DFT results

When Ti_2 on O-terminated TiN(111), O filling every site of the next N layer (lowest form found, unreacted with the surface) is calculated with r2SCAN+rVV10 (remark: this method missed its lab check; an idealized termination), the energy gain per atom on clustering of isolated adatoms (positive if clustering is favourable) is -0.48 eV, the ΔE for detaching one adatom to infinite separation on the surface is -0.96 eV, the energy per atom above the bulk-metal reference is 0.10 eV and the cluster binding energy per atom with respect to atoms in vacuum (> 0 if bound) is 4.77 eV. When 6-atom Ni cluster on α-SiO2(101) (cristobalite) with a surface F density of 4.9 nm⁻² (lowest form found, unreacted with the surface) is calculated with r2SCAN+rVV10 (remark: this method missed its lab check; an atom lies within the surface; includes the cost of raising sunken adatoms to the surface; rests on an intact structure that is metastable against reacting with the surface), the energy gain per atom on clustering of isolated adatoms (positive if clustering is favourable) is 1.74 eV and the ΔE for detaching one adatom to infinite separation on the surface is 2.19 eV.